Calculated properties

compound; symmetry; case; theory; remark; result
Sr2H2ClBr; P4mm; 12 GPa; PBEsol; without LO-TO splitting; top optical phonon 1100 cm-1
Pb2LaNbO6; Pmm2; -; PBE0@PBE; -; computed band gap 3.58 eV